Computed values

Compound & Space group & Case & Method & Result \\
\hline
SrTlO3 & Pm-3m & on the lattice of BaTlO3 & SCAN & density of states within about 0.2 eV of the Fermi level 0.269 states/eV per atom \\
orthorhombic Br3F & Cmc2_1 & - & rev-vdW-DF2 & hole mass (harmonic mean over directions) 2.228 m_e \\